Crystal	Space group	Functional	Remark	Result
Al2 B1 P3	Imm2	r²SCAN	-	volume 17.3 A^3/atom
Al1 Si1 Ti2	P4/mmm	N12	-	θD from the mean sound velocity 623.0 K
Ru3 Zn1	Pmmm	GGA-PBEsol	-	enthalpy of formation 0.12 eV atom⁻¹
YAu2	I4/mmm	DFT-LDA	-	C13 96.84 GPa; C33 244.4 GPa; C44 42.84 GPa; ν_VRH 0.340; vL (polycrystal) 3.723 km s⁻¹; transverse elastic wave velocity in the polycrystal 1.835 km s⁻¹
Au3 Li1	P4/mmm	DFT-LDA	doubtful	average electron speed at the Fermi level 9.905 10⁵ m/s
Ag1 Al2 Cu2	P3m1	r²SCAN	-	D_calc 6.388 g/cm3; ⟨dNN⟩ 2.482 Å; unit-cell parameter a 4.098 Å; lattice parameter c 5.164 Å; mean Ag-site bond distance (CN = 11) 2.766 Å
Ga1 Zn3 Zr2	Pmm2	GGA-PBEsol	without LO-TO splitting	highest-frequency Γ mode without LO–TO splitting 263 cm⁻¹
WNbGeSi3	P4/mmm	HSE	-	volume 14.3 A^3/atom